compound, space group, theory, remark, mixing enthalpy with respect to I4/mmm Ti2Pd5Cu and I4/mmm Re2Pd5Cu [meV atom⁻¹]
Ti3RePd10Cu2, Pmmm, DFT (r2SCAN), doubtful: it includes the strain energy of another functional's geometry, -2.482